DFT results

DFT-r2SCAN predicts that F8 Fr6 Pb1 (space group R-3, #148) has a volume of 27.0 Å³ per atom.